Nb3 Pt2 V3 (R32, no. 155), (10$\bar{1}$0) facet, t$_{film}$ = 10.1 Å
functional: N12
work function φ: 3.8 eV

Co1 Pt1 Zn2 (Fm$\bar{3}$m, no. 225), (110) facet, t$_{film}$ = 6.2 Å
functional: DFT-r2SCAN
work function φ: 4.8 eV

Ge1 Hf1 Pt1 (P$\bar{6}$2m, no. 189), (10$\bar{1}$0) facet, t$_{film}$ = 11.6 Å
functional: r2SCAN+SOC
work function φ: 3.9 eV

ZrNiAl-type LaPdSn, (10$\bar{1}$0) facet, t$_{film}$ = 6.6 Å
functional: HISS
work function φ: 2.7 eV

Ti2Pt3Zn2 (R-3m), (0001) surface, 19.9 Å film
functional: DFT-r2SCAN
work function φ: 4.5 eV

In4 Pd1 Pt2, (10-11) film, thickness: approx. 7 Å, indexing: ordered cell, substitution: Ga for outermost In
functional: TM
work function φ: 4.5 eV

Ag3Sn (I4/mmm), (100) surface, 6.3 Å film
functional: DFT-PBEsol
work function φ: 4.4 eV

In2 Sn7 (P$\bar{3}$1m, no. 162), (10$\bar{1}$1) facet, t$_{film}$ = 8.5 Å
functional: HSE12s+SOC
work function φ: 4.0 eV

Ga2 Ti2 Y1 (I4/mmm, no. 139), (100) facet, t$_{film}$ = 4.0 Å
functional: DFT-r2SCAN
work function φ: 3.8 eV

NiCu2Al2, (010) film, about 7 Å thick ({001} on the underlying tetragonal axes), with Ga for the outermost Al
functional: DFT-PBEsol
work function φ: 4.6 eV

Sc2Hf3N4 (P-3m1), (10-11) surface, 8.1 Å film
functional: DFT-PBEsol
work function φ: 3.5 eV

Cu1 Mg2 Sc1 (I4/mmm, no. 139), (100) facet, t$_{film}$ = 6.7 Å
functional: DFT-r2SCAN
work function φ: 3.5 eV

Au2 Ni4 Si7, (001) film, thickness ≈ 8 Å, Pt substituted for the outermost Ni
functional: DFT (LDA)
work function φ: 5.3 eV

Co1 Cu1 (R$\bar{3}$m, no. 166), (0001) facet, t$_{film}$ = 16.4 Å
functional: DFT-r2SCAN
work function φ: 4.9 eV

CaYAuSn (F-43m), (110) surface, 12.9 Å film
functional: r2SCAN+SOC
work function φ: 3.4 eV

Ag2 F8 Rh1 (C2/m, no. 12), (100) facet, t$_{film}$ = 9.6 Å
functional: DFT-HSE06
remark: doubtful
work function φ: 7.7 eV